Simulation summary

Calculations on Hf-site Si next to the N interstitial in monoclinic HfO2 (space group P2_1/c) (most favourable atomic arrangement for each defect charge) with HSE06 hybrid DFT (remark: the supercell may bias an open shell's anisotropy; not checked against measurements) yield a P_min (q = +2, E_F at VBM), lowest principal value of the elastic dipole tensor P_ij (P > 0 for expansion) of -2.3 eV, an elastic dipole tensor, middle principal component, q = +2, E_F at VBM, positive if the defect expands the lattice of 11.0 eV and a P_1 in the +2 charge state for E_F = E_v (elastic dipole principal values ordered P_1 ≥ P_2 ≥ P_3, positive for dilatation of the crystal) of 18.8 eV.

Calculations on O-site F next to the H interstitial in monoclinic Ga2O3 (most favourable atomic arrangement for each defect charge) with r2SCAN meta-GGA (remark: the pair may not be bound; not checked against measurements) yield a P_min (q = +2, E_F at VBM), lowest principal value of the elastic dipole tensor P_ij (P > 0 for expansion) of 0.9 eV, an elastic dipole tensor, middle principal component, q = +2, E_F at VBM, positive if the defect expands the lattice of 6.2 eV and a P_1 in the +2 charge state for E_F = E_v (elastic dipole principal values ordered P_1 ≥ P_2 ≥ P_3, positive for dilatation of the crystal) of 6.6 eV.

With HSE06 hybrid DFT, we obtain for C-site B next to Si-site B in 4H-SiC (most favourable atomic arrangement for each defect charge) (remark: the pair may not be bound; not checked against measurements) a P_min (q = -2, E_F at VBM), lowest principal value of the elastic dipole tensor P_ij (P > 0 for expansion) of -4.2 eV, an elastic dipole tensor, middle principal component, q = -2, E_F at VBM, positive if the defect expands the lattice of -3.6 eV and a P_1 in the -2 charge state for E_F = E_v (elastic dipole principal values ordered P_1 ≥ P_2 ≥ P_3, positive for dilatation of the crystal) of 4.2 eV.

Calculations on the Cu interstitial in m-ZrO2 (in the lowest-energy configuration along its migration path) with HSE06 hybrid DFT (remark: a rival form or path lies close; the supercell may bias an open shell's anisotropy; not checked against measurements) yield a P_min (q = +2, E_F at VBM), lowest principal value of the elastic dipole tensor P_ij (P > 0 for expansion) of 1.8 eV, an elastic dipole tensor, middle principal component, q = +2, E_F at VBM, positive if the defect expands the lattice of 9.9 eV and a P_1 in the +2 charge state for E_F = E_v (elastic dipole principal values ordered P_1 ≥ P_2 ≥ P_3, positive for dilatation of the crystal) of 14.3 eV.

Calculations on Al-site P in w-AlN (most favourable atomic arrangement for each defect charge) with DD-r2SCAN (remark: not checked against measurements) yield a P_min (q = -2, E_F at VBM), lowest principal value of the elastic dipole tensor P_ij (P > 0 for expansion) of 10.5 eV, an elastic dipole tensor, middle principal component, q = -2, E_F at VBM, positive if the defect expands the lattice of 13.4 eV and a P_1 in the -2 charge state for E_F = E_v (elastic dipole principal values ordered P_1 ≥ P_2 ≥ P_3, positive for dilatation of the crystal) of 24.7 eV.

With DD-r2SCAN, we obtain for the Ni interstitial in Si-I (most favourable atomic arrangement for each defect charge) a P_min (q = 0), lowest principal value of the elastic dipole tensor P_ij (P > 0 for expansion) of 1.9 eV, a middle principal value of the elastic dipole tensor P_ij at q = 0 (positive = expands the crystal) of 1.9 eV and an elastic dipole tensor, max. principal value (q = 0, > 0 for expansion) of 4.3 eV.

Calculations on interstitial H in zinc-blende GaP (space group F-43m) (in its lowest form at each charge) with HSE06 hybrid DFT (remark: not checked against measurements) yield a P_min (q = +1, E_F at VBM), lowest principal value of the elastic dipole tensor P_ij (P > 0 for expansion) of 4.9 eV, an elastic dipole tensor, middle principal component, q = +1, E_F at VBM, positive if the defect expands the lattice of 4.9 eV and a P_1 in the +1 charge state for E_F = E_v (elastic dipole principal values ordered P_1 ≥ P_2 ≥ P_3, positive for dilatation of the crystal) of 9.7 eV.

With r2SCAN meta-GGA, we obtain for the W interstitial in α-Al2O3 (space group R-3c) (most favourable atomic arrangement for each defect charge) (remark: the supercell may bias an open shell's anisotropy; not checked against measurements) a P_min (q = +1, E_F at VBM), lowest principal value of the elastic dipole tensor P_ij (P > 0 for expansion) of 27.9 eV, an elastic dipole tensor, middle principal component, q = +1, E_F at VBM, positive if the defect expands the lattice of 31.1 eV and a P_1 in the +1 charge state for E_F = E_v (elastic dipole principal values ordered P_1 ≥ P_2 ≥ P_3, positive for dilatation of the crystal) of 38.4 eV.

Calculations on Ga-site Ge next to N-site O in wurtzite GaN (space group P6_3mc) (most favourable atomic arrangement for each defect charge) with DD-r2SCAN (remark: the pair may not be bound; not checked against measurements) yield a P_min (q = +2, E_F at VBM), lowest principal value of the elastic dipole tensor P_ij (P > 0 for expansion) of -2.9 eV, an elastic dipole tensor, middle principal component, q = +2, E_F at VBM, positive if the defect expands the lattice of 3.5 eV and a P_1 in the +2 charge state for E_F = E_v (elastic dipole principal values ordered P_1 ≥ P_2 ≥ P_3, positive for dilatation of the crystal) of 3.5 eV.

With RPBE, we obtain for Al-site W in L12 Al3Sc (remark: not checked against measurements) a lowest eigenvalue of the elastic dipole tensor (positive for lattice expansion) of -0.2 eV, a middle principal value of the elastic dipole tensor P_ij (positive = expands the crystal) of -0.2 eV and a largest principal value of the elastic dipole tensor (positive for lattice expansion) of 3.9 eV.

With DD-r2SCAN, we obtain for the Ge interstitial in alpha-quartz SiO2 (in the lowest-energy configuration along its migration path) (remark: not checked against measurements) a P_min (q = +2, E_F at VBM), lowest principal value of the elastic dipole tensor P_ij (P > 0 for expansion) of -1.9 eV, an elastic dipole tensor, middle principal component, q = +2, E_F at VBM, positive if the defect expands the lattice of 3.0 eV and a P_1 in the +2 charge state for E_F = E_v (elastic dipole principal values ordered P_1 ≥ P_2 ≥ P_3, positive for dilatation of the crystal) of 8.3 eV.

Calculations on B on Si's site next to P on Si's site in β-Si3N4 (space group P63/m) (in its lowest form at each charge) with DD-r2SCAN (remark: the pair may not be bound; not checked against measurements) yield a P_min (q = -2, E_F at VBM), lowest principal value of the elastic dipole tensor P_ij (P > 0 for expansion) of -16.4 eV, an elastic dipole tensor, middle principal component, q = -2, E_F at VBM, positive if the defect expands the lattice of -5.9 eV and a P_1 in the -2 charge state for E_F = E_v (elastic dipole principal values ordered P_1 ≥ P_2 ≥ P_3, positive for dilatation of the crystal) of -1.7 eV.